Calculations on an Au-on-Be substitution in wurtzite beryllium oxide (μ_i = μ_i(pure element) for every species) with rev-vdW-DF2 with HSE06 band edges (remark: not converged with the cell's size; not checked against measurements) yield a formation energy with Fermi level in mid gap of 9.80 eV and a most stable charge with Fermi level in mid gap of -1 e.

With r2SCAN molecular dynamics, we obtain for the recoil ejection of SiBr from the surface of Br-modified H-Si(111) (originally one H on each top Si, 5.2 Br/nm² in place of H) (kick along the outward normal to the group SiBr as a whole, which has 3 Si-Si bonds to the surface and whose Si lies 2.23 Å below the highest atom, 1.15 nm² cell at 0 K, one trajectory after a recoil of 16.42 eV, the departing fragment being the kicked atoms with any ligands that hung on them, less any that have broken away) a magnetic moment within the departing fragment's atomic spheres (at 9.63 fs) of 0.00 μB, a magnetic moment within the departing fragment's atomic spheres (at 19.78 fs) of 0.00 μB, a magnetic moment within the departing fragment's atomic spheres (at 30.3 fs) of 0.00 μB, a magnetic moment within the departing fragment's atomic spheres (at 41.35 fs) of 0.00 μB, a magnetic moment within the departing fragment's atomic spheres (at 54.94 fs) of 0.00 μB and a magnetic moment within the departing fragment's atomic spheres (at 67.28 fs) of 0.15 μB.

With DFT (r2SCAN), we obtain for an In atom (bonded to 6 O; 3.40 Å from the defect) at an O vacancy (charge 0; the missing O was bonded to 2 In and 1 Ga; nearest metals Ga at 1.5 Å, In at 1.9 Å, In at 2.4 Å, In at 3.2 Å and Ga at 3.3 Å) in amorphous In-Ga mixed oxide with a molar In-to-Ga ratio of 2:1 (remark: not checked against measurements; a learned potential made the glass; with the core hole its sign may differ) an initial-state In 1s binding-energy shift (relative to its element's mean in the defect-free film) of 0.32 eV and an initial-state In 1s binding-energy shift (relative to the same atom without the defect) of 0.02 eV.

With hybrid DFT (HSE06), we obtain for a P antisite on the In site neighboring a C-on-P substitution in indium phosphide (charge 0, spin 1/2, about Cs symmetry, nucleus: P with 3 In at 2.56 to 2.58 Å and 1 P at 2.60 Å, with the most spin) (remark: the isotropic part lacks core polarization) a principal ³¹P hyperfine value (smallest in size) of 732 MHz, a principal ³¹P hyperfine value (middle in size) of 736 MHz and a principal ³¹P hyperfine value (largest in size) of 933 MHz.

With transition-state theory on PBEsol with r2SCAN+rVV10's prefactor, we obtain for a single Cr adatom on Mg(0001) (remark: the same calculation in r2SCAN+rVV10 missed its lab check on barriers; only a scale, as the barrier is under 3 kT) a rate per path of hopping in the easiest direction (25 °C) of 9.2e+11 s⁻¹, a rate per path of hopping in the easiest direction (100 °C) of 1e+12 s⁻¹, a rate per path of hopping in the easiest direction (250 °C) of 1.1e+12 s⁻¹ and a rate per path of hopping in the easiest direction (400 °C) of 1.2e+12 s⁻¹.

Calculations on an F atom (bonded to Al of the surface; one of 2 alike) of reacted hexafluorobutadiene (split into 2 × F (on Al) and C4F4 (on Al)) on clean Al(111) (adsorbed at a surface density of 0.91 × 10¹⁴ per cm²) with r2SCAN+rVV10 (remark: other products may be lower) yield a bond length F-Al (to the surface) of 1.67 Å and a height above the adsorbate-free surface's top heavy atom of 2.1 Å.

Calculations on a bilayer of GaSe-type Ga2SeTe (Se-Ga-Ga-Te from the bottom) in AbbA AccA stacking (site order: bottom to top, uppercase = anion) with optB86b-vdW (remark: not checked against measurements; sensitive to the choice of valence shells) yield an energy relative to AbbA BaaB stacking of 77.82 meV per unit cell and an interlayer spacing between the facing atomic planes of 4.012 Å.

Calculations on an Al atom (in C2H5Al; bonded to C, and to 3 O of the surface) of the adsorbed product of the step O-H* + O-AlEt2* → (O)2AlEt* + C2H6 (earlier: AlEt3 monomer binds at O-H and loses Et as C2H6) on amorphous InGaZnO4 surface with OH at an areal density of 6.9 nm⁻² (adsorbed at a surface density of 0.86 × 10¹⁴ per cm²) with HSE06 ΔSCF on r2SCAN+rVV10 geometries (remark: its lab check passed, but had no case like this; one small patch, and a learned potential made the glass; the surface is metastable, as it has a lower form; its calibration, in a metal, may not carry over; the product may have lower forms) yield a core-level Al 2p3/2 binding energy (from the vacuum level of the adsorbate-free surface, calibrated to one measured line) of 77.97 eV.

Calculations on adsorbed AlH(CH3)2 on CoAl(110) (mixed Al/Co termination, CO precoverage 6.6 nm⁻²) (periodic surface cell of 0.91 square nanometres) with rev-vdW-DF2 yield a shortest bond from adsorbate Al to surface Co of 2.53 Å, a shortest bond from adsorbate Al to surface Al of 2.88 Å, a shortest bond from adsorbate H to surface Co of 1.53 Å, a Al-C bond length within the adsorbate of 1.98 Å and a Al-H bond length within the adsorbate of 1.89 Å.

With DFT (PBEsol), we obtain for defective rutile TiO2 with 4 Ti substituted by P and 1 additional Ti atom removed in a cell of 16 formula units (lowest-energy arrangement identified, zero stress, space group P1, ideal rutile cell setting with a ≤ b) (remark: not checked against measurements; the rutile cell can't hold a distortion that may lower it; the cell is polar, so this may be a frozen ferroelectric's response; undoped rutile TiO2 comes out much too soft; includes local shifts around the defects) an ionic polarization from formal charges of 25.7 μC/cm².

Calculations on a W-on-Hf substitution neighboring a C-on-O substitution in ordered Hf0.5Zr0.5O2 (Pc) (polar orthorhombic phase, Hf and Zr in alternate (001) planes, charge -1, spin 1/2, on the O site with 1 Hf and 2 Zr at a mean 2.11 Å, about C1 symmetry, nucleus: W with 1 C at 1.79 Å and 5 O at 2.02 to 2.35 Å, part of the defect and with the most spin) with PBEsol on HSE06 geometries yield a net spin on the atom (in its Voronoi cell) of 0.701 electrons.

With r2SCAN on PBEsol geometries, we obtain for Ir45Ta30N25 in the amorphous state (liquid-quenched) (remark: a learned potential made the glass) a density of states at the Fermi level of 0.45 states/(eV atom).

Calculations on the reaction RhCl(CO)2* → RhCl(CO)* + CO* on Rh(211) precovered with 11.2 H per nm² (1.07 nm² cell) with rev-vdW-DF2 (remark: the barrier may be too high, as the path starts above the reactants' lowest state) yield a Rh-C distance in the transition state (breaking bond) of 2.43 Å, a magnitude of the transition state's imaginary frequency (rigid slab) of 110 cm-1, a net Bader charge on the adsorbate in the transition state of -0.47 e and a zero-point correction to the forward barrier of -0.01 eV.

Calculations on (Zn, W)-codoped w-GaN with Zn on 6.25% and W on 2.08% of cation sites (σ = 0, single SQS configuration, Ga44Zn3WN48) with HSE06 on r2SCAN+rVV10 geometries (remark: this method missed its lab check) yield a calculated band gap (counting any defect levels) of 2.43 eV.

Calculations on the aqueous-phase hydrolysis of the Si-O linkage by H3O⁺ in the Si(OSiH3)(OH)2-OSiH3 cluster representing SiO2 (1 additional explicit water molecule(s), etchant 1 mol/L, associative pathway) with PBE0-D3(BJ)/SMD//B3LYP-D4 (remark: this method missed its lab check; in ωB97M-V/SMD it lies below a neighboring minimum, so is no barrier from that side; with so few waters the separated reactants lie too high, so the etchant seems too reactive) yield a Gibbs energy of the first transition state relative to the separated reactants (Si-O forms and H transfer, 25 °C) of 78.5 kJ/mol.

Calculations on a freestanding (100)-oriented HfO2 thin film 6 cation layers thick, cut from the ferroelectric orthorhombic Pca2_1 phase (c-axis polarization, clean 1×2 cell, 1 substitutional Ba on Hf and 1 O vacancy per 51 Å² cell, dopants at mid-thickness) with PBEsol on r2SCAN+rVV10 geometries (remark: not checked against measurements) yield a solution energy (taking up rock-salt BaO and giving off monoclinic HfO2) of 1.482 eV per Ba and a magnitude of the change on doping in the vacuum-level step of 0.86 eV.

Calculations on near-surface diffusion of B deeper into Co/Si-terminated CoSi2(110) (1.2 × 10¹⁴ B atoms/cm², from the preferred adsorption site to the preferred site up to 2.15 Å below the surface) with BEEF-vdW + harmonic transition-state theory on rescaled rev-vdW-DF2 geometries and vibrations (remark: not checked against measurements) yield a log10 of the rate constant in s⁻¹ (200 °C) of 8.9, a log10 of the rate constant in s⁻¹ (300 °C) of 9.6 and a log10 of the rate constant in s⁻¹ (400 °C) of 10.2.

Calculations on HfO2 (polar orthorhombic, No. 29) doped with Sc and W on 12.5% and 6.25% of the cation sites respectively (σ = 0, single SQS configuration, Hf26Sc4W2O64) with hybrid DFT (HSE06) yield a mean static permittivity (at fixed strain) of 22.6, a static permittivity along the long axis a (at fixed strain) of 18.9, a static permittivity along b (at fixed strain) of 25.0 and a static permittivity along the polar axis c (at fixed strain) of 24.0.

With DFT (r2SCAN), we obtain for an In atom (bonded to 6 O; 3.51 Å from the defect) at an O vacancy (charge +2; the missing O was bonded to 2 In and 1 Ga; nearest metals Ga at 2.2 Å, In at 2.5 Å, Ga at 2.5 Å, In at 2.9 Å and In at 3.5 Å) in amorphous In-Ga mixed oxide with a molar In-to-Ga ratio of 1:2 (remark: such values missed their lab check, which had only other elements; a learned potential made the glass) a quadrupole coupling C_Q of ¹¹⁵In of -118 MHz and a field-gradient asymmetry η of 0.70.

With TASK, we obtain for interstitial O near the interface of amorphous HfO2 on amorphous InGaZn4O7 (1.0 Å into the amorphous InGaZn4O7 from interface 2, bonded to 2 O at charge +2, bonded to 2 Hf + 1 Zn at charge -2) (remark: one site in one model; includes a wider rearrangement of the stack; the defect moves or rebonds away from this site; not converged with the cell's size; its depth differs with its charge; the same calculation in HSE06 missed its lab check) a transition level above valence band of amorphous InGaZn4O7 (0/-2) of 1.25 eV.

Calculations on an N atom (bonded to 4 Ti at 2.05 to 2.12 Å and 1 Hf at 2.17 Å; 2.2 Å from the defect's centre; in the electrode's outer plane) at a Ti vacancy (in the electrode's outer plane) in a stack of TiN(001)/a-HfO2/TiN(001) MIM structure with PBEsol ΔSCF on r2SCAN geometries (remark: atoms' shifts narrowly missed their lab check; one small model of the interface; the stack has a lower, rebuilt form) yield a core-level N 1s binding-energy shift (relative to the same atom without the defect) of -0.72 eV, an initial-state part of the N 1s shift (relative to the same atom without the defect) of -0.67 eV and a final-state (screening) part of the N 1s shift (relative to the same atom without the defect) of -0.05 eV.

With rev-vdW-DF2, we obtain for the band of the Si-N stretch of N bonded to two C, Hf and Si (mixed with the symmetric Si-C stretch of CH3 bonded to Si; one mode per cell) at the reacting site after the step O-H* + SiMe2(NMe2)2 → O-SiMe2(NMe2)* + HNMe2 on hydroxylated m-HfO2(-111) surface (OH coverage: 2.3 nm⁻² terminal, 2.3 nm⁻² bridging) (slab model with a cell area of 1.3 nm²) (remark: such values missed their lab check in r2SCAN+rVV10; the product may have lower forms) a harmonic wavenumber of 583 cm-1.

With RPBE//rev-vdW-DF2, we obtain for atomic H on CH3-precovered Mo(321) (7.2 CH3/nm²) (periodic surface cell of 1.11 square nanometres) (remark: the same calculation in rev-vdW-DF2 missed its lab check on clean surfaces; the search may have missed a lower arrangement of the layer) a formation energy (against H2(g)) of -0.58 eV and a change in adsorption energy from the clean surface (positive if weaker) of 0.11 eV.

Calculations on a Ta-on-Sn substitution neighboring an Al-on-Sn substitution in rutile tin dioxide (charge +1, spin 1/2, about Cs symmetry, nucleus: Sn with 6 O at 2.01 to 2.21 Å, 2.21 Å from the atom with the most spin) with DD-PBE0 on HSE06 geometries yield a net spin on the atom (in its Voronoi cell) of -0.006 electrons.